First-principles data

formula	theory	remark	electron barrier [eV]	hole barrier [eV]
AlSb (001) contacted by Co	r2SCAN with HSE06 band edges	this method failed a lab check: a barrier's change between two contacts on one III–V crystal; this method failed a lab check: a barrier's change between two nitrides or other such compounds on Si or Ge	1.05	0.52